Computed values

Compound  System  Functional  Remark  Result
Si-alloyed anatase TiO₂ with 1 Si on the Ti sublattice per 8 formula units  (101) film at +2% biaxial strain, space group Cm, the ideal anatase cell's axes  r²SCAN+rVV10  not checked against measurements; includes local shifts around the defects  average a-axis polar displacement of titanium atoms 0.003 Å; average polar shift of Ti in the b direction 0.000 Å; average polar displacement of Ti along c 0.010 Å; ionic polarization P_ion (nominal charges) 1.7 μC/cm²
rutile-phase TiO₂ doped substitutionally with 1 Dy in place of Ti and interstitially with 1 H per 8 formula units  lowest-energy configuration found, relaxed to zero stress, space group P1, parent rutile axes with a ≤ b  GGA-PBEsol  not checked against measurements; undoped rutile TiO2 comes out much too soft; includes local shifts around the defects  average a-axis polar displacement of titanium atoms 0.084 Å; average polar shift of Ti in the b direction 0.054 Å; average polar displacement of Ti along c 0.014 Å
a (110) superlattice of perovskite SrTiO3 and BaZrO3  1 and 1 cation planes in turn, stress-free, space group Fmm2, pseudocubic axes a ≤ b  GGA-PBEsol  not checked against measurements; omits the quantum motion that keeps real SrTiO3 non-polar  average a-axis polar displacement of titanium atoms 0.000 Å; average polar shift of Ti in the b direction 0.000 Å; average polar displacement of Ti along c 0.228 Å
Zr-alloyed SrTiO₃ perovskite with 1 Zr on the Ti sublattice per 4 formula units  (001) thin film with in-plane lattice fixed to that of LaNiO₃, P4 symmetry, pseudocubic notation with a ≤ b  DFT-LDA  not checked against measurements; for one orientation of the dopants; omits the quantum motion that keeps real SrTiO3 non-polar; includes local shifts around the defects  average a-axis polar displacement of titanium atoms 0.000 Å; average polar shift of Ti in the b direction 0.000 Å; average polar displacement of Ti along c 0.127 Å
TiO₂/GeO₂ superlattice (rutile phase, (001) stacking)  3 then 1 cation planes per repeat, zero-stress cell, Amm2 (No. 38), axes as in ideal rutile, a ≤ b  DFT-LDA  not checked against measurements; undoped rutile TiO2 comes out much too soft  average a-axis polar displacement of titanium atoms 0.065 Å; average polar shift of Ti in the b direction 0.065 Å; average polar displacement of Ti along c 0.000 Å
anatase TiO2 with 1 Mg for Ti and 1 O vacancy in 16 formula units  lowest arrangement found, stress-free, space group Pm, the ideal anatase cell's axes a ≤ b  DFT-LDA  not checked against measurements; includes local shifts around the defects  average a-axis polar displacement of titanium atoms 0.000 Å; average polar shift of Ti in the b direction 0.001 Å; average polar displacement of Ti along c 0.003 Å
perovskite SrTiO3  (111) film clamped to the lattice of SrIrO3, space group Cc, pseudocubic axes a ≤ b ≤ c  GGA-PBEsol  not checked against measurements; functionals disagree on how polar it is; its symmetry isn't settled; omits the quantum motion that keeps real SrTiO3 non-polar  average a-axis polar displacement of titanium atoms 0.073 Å; average polar shift of Ti in the b direction 0.060 Å; average polar displacement of Ti along c 0.060 Å
anatase TiO₂ supercell of 8 formula units with 1 Ti replaced by Be and 1 O vacancy  lowest-energy configuration found, zero stress, space group P1, axes of the ideal anatase cell with a ≤ b  r²SCAN+rVV10  not checked against measurements; an anion lies between two sites, so this means little; includes local shifts around the defects  average a-axis polar displacement of titanium atoms 0.009 Å; average polar shift of Ti in the b direction 0.027 Å; average polar displacement of Ti along c 0.063 Å; ionic polarization P_ion (nominal charges) 14.3 μC/cm²
La-doped rutile TiO₂ with 2 La replacing Ti and 1 O vacancy per 8 formula units  most stable ordering in the search, (001) layer under 0% equibiaxial strain, P1 phase, a ≤ b along the ideal rutile axes  GGA-PBEsol  not checked against measurements; the rutile cell is partly reconstructed; undoped rutile TiO2 comes out much too soft; includes local shifts around the defects  average a-axis polar displacement of titanium atoms 0.040 Å; average polar shift of Ti in the b direction 0.031 Å; average polar displacement of Ti along c 0.027 Å; ionic polarization P_ion (nominal charges) 6.1 μC/cm²
anatase TiO2 with 2 Lu for Ti and 1 O vacancy in 12 formula units  lowest arrangement found, stress-free, space group P1, the ideal anatase cell's axes a ≤ b  GGA-PBEsol  not checked against measurements; includes local shifts around the defects  average a-axis polar displacement of titanium atoms 0.011 Å; average polar shift of Ti in the b direction 0.008 Å; average polar displacement of Ti along c 0.007 Å; ionic polarization P_ion (nominal charges) 2.1 μC/cm²
perovskite SrTiO3 with 1 Sc for Ti and 1 Nb for Ti in 8 formula units  lowest arrangement found, stress-free, space group Cm, pseudocubic axes a ≤ b ≤ c  DFT-LDA  not checked against measurements; functionals give different space groups; omits the quantum motion that keeps real SrTiO3 non-polar; includes local shifts around the defects  average a-axis polar displacement of titanium atoms 0.063 Å; average polar shift of Ti in the b direction 0.004 Å; average polar displacement of Ti along c 0.004 Å
anatase TiO₂ with 4 Ti replaced by Ta and 1 Ti vacancy per 12 f.u.  lowest-energy configuration found, zero stress, space group P1, axes of the ideal anatase cell with a ≤ b  DFT-LDA  not checked against measurements; includes local shifts around the defects  average a-axis polar displacement of titanium atoms 0.016 Å; average polar shift of Ti in the b direction 0.006 Å; average polar displacement of Ti along c 0.034 Å; ionic polarization P_ion (nominal charges) 0.9 μC/cm²
anatase-phase TiO₂ with 1 In substituted for Ti and 1 H inserted interstitially in a cell of 8 formula units  energetically most favorable arrangement found, no external stress, Cm space group, axes of the anatase parent cell with a ≤ b  GGA-PBEsol  not checked against measurements; includes local shifts around the defects  average a-axis polar displacement of titanium atoms 0.020 Å; average polar shift of Ti in the b direction 0.000 Å; average polar displacement of Ti along c 0.013 Å; ionic polarization P_ion (nominal charges) 0.9 μC/cm²
rutile-phase TiO₂ containing 2 La and 1 W in place of Ti atoms per 8 formula units  lowest-energy configuration found, relaxed to zero stress, space group P1, parent rutile axes with a ≤ b  GGA-PBEsol  not checked against measurements; the rutile cell is partly reconstructed; undoped rutile TiO2 comes out much too soft; includes local shifts around the defects  average a-axis polar displacement of titanium atoms 0.057 Å; average polar shift of Ti in the b direction 0.077 Å; average polar displacement of Ti along c 0.233 Å; ionic polarization P_ion (nominal charges) 30.7 μC/cm²
perovskite CaTiO3 with 1 Al for Ti and 1 interstitial H in 8 formula units  lowest arrangement found, stress-free, space group P1, pseudocubic axes a ≤ b ≤ c  r²SCAN+rVV10  not checked against measurements; includes local shifts around the defects  average a-axis polar displacement of titanium atoms 0.008 Å; average polar shift of Ti in the b direction 0.015 Å; average polar displacement of Ti along c 0.044 Å
anatase TiO2 with 1 Zn for Ti and 2 interstitial H in 8 formula units  lowest arrangement found, stress-free, space group P1, the ideal anatase cell's axes a ≤ b  r²SCAN+rVV10  not checked against measurements; includes local shifts around the defects  average a-axis polar displacement of titanium atoms 0.031 Å; average polar shift of Ti in the b direction 0.008 Å; average polar displacement of Ti along c 0.001 Å
SrTiO₃ perovskite with 2 Al on Ti sites and 1 oxygen vacancy per 8 f.u.  lowest arrangement found, stress-free, space group Amm2, pseudocubic axes a ≤ b ≤ c  GGA-PBEsol  not checked against measurements; omits the quantum motion that keeps real SrTiO3 non-polar; includes local shifts around the defects  average a-axis polar displacement of titanium atoms 0.007 Å; average polar shift of Ti in the b direction 0.007 Å; average polar displacement of Ti along c 0.000 Å
(La, Na) co-doped SrTiO₃ perovskite (1 La and 1 Na on Sr sites per 4 f.u.)  minimum-energy configuration among those sampled, fully optimized, P1 symmetry, a ≤ b ≤ c in pseudocubic notation  r²SCAN+rVV10  not checked against measurements; functionals disagree on how polar it is; its symmetry isn't settled; omits the quantum motion that keeps real SrTiO3 non-polar; includes local shifts around the defects  average a-axis polar displacement of titanium atoms 0.033 Å; average polar shift of Ti in the b direction 0.006 Å; average polar displacement of Ti along c 0.018 Å
Ba-alloyed SrTiO₃ perovskite with 1 Ba on the Sr sublattice per 4 formula units  epitaxial (001) film, misfit strain 0%, Pm symmetry, a ≤ b in pseudocubic notation  r²SCAN+rVV10  not checked against measurements; for one orientation of the dopants; omits the quantum motion that keeps real SrTiO3 non-polar; includes local shifts around the defects  average a-axis polar displacement of titanium atoms 0.058 Å; average polar shift of Ti in the b direction 0.058 Å; average polar displacement of Ti along c 0.052 Å
periodic (001) heterostructure of alternating SrTiO₃ and SrSnO₃ perovskite layers  1:1 cation-layer sequence, relaxed to zero stress, P1, apc ≤ bpc  DFT-LDA  not checked against measurements; functionals disagree on how polar it is; its symmetry isn't settled; omits the quantum motion that keeps real SrTiO3 non-polar  average a-axis polar displacement of titanium atoms 0.027 Å; average polar shift of Ti in the b direction 0.010 Å; average polar displacement of Ti along c 0.000 Å
rutile-phase TiO₂ doped substitutionally with 1 Ba in place of Ti and interstitially with 2 H per 16 formula units  lowest-energy configuration found, relaxed to zero stress, space group P1, parent rutile axes with a ≤ b  GGA-PBEsol  not checked against measurements; the rutile cell is partly reconstructed; the rutile cell can't hold a distortion that may lower it; undoped rutile TiO2 comes out much too soft; includes local shifts around the defects  average a-axis polar displacement of titanium atoms 0.084 Å; average polar shift of Ti in the b direction 0.064 Å; average polar displacement of Ti along c 0.032 Å
TiO₂ (rutile phase, 8-f.u. supercell, 3 Ti replaced with Zr)  SG Cm, 1 SQS cell, unstressed, ideal-rutile axes a ≤ b  GGA-PBEsol  not checked against measurements; undoped rutile TiO2 comes out much too soft; includes local shifts around the defects  average a-axis polar displacement of titanium atoms 0.007 Å; average polar shift of Ti in the b direction 0.105 Å; average polar displacement of Ti along c 0.000 Å
Hf-alloyed anatase TiO₂ with 5 Hf on the Ti sublattice per 8 formula units  one SQS supercell relaxed to zero stress, P2 symmetry, parent anatase axes, a ≤ b  r²SCAN+rVV10  not checked against measurements; includes local shifts around the defects  average a-axis polar displacement of titanium atoms 0.002 Å; average polar shift of Ti in the b direction 0.002 Å; average polar displacement of Ti along c 0.000 Å; ionic polarization P_ion (nominal charges) 0.0 μC/cm²
La-doped rutile TiO₂ with 2 La replacing Ti and 1 O vacancy per 8 formula units  (110) film with in-plane lattice fixed to SnO₂, most favorable arrangement found, P1 symmetry, a ≤ b in the ideal rutile frame  r²SCAN+rVV10  not checked against measurements; the rutile cell is probably only metastable; the rutile cell is partly reconstructed; functionals disagree on how polar it is; for one orientation of the dopants; undoped rutile TiO2 comes out much too soft; includes local shifts around the defects  average a-axis polar displacement of titanium atoms 0.012 Å; average polar shift of Ti in the b direction 0.005 Å; average polar displacement of Ti along c 0.050 Å; ionic polarization P_ion (nominal charges) 8.9 μC/cm²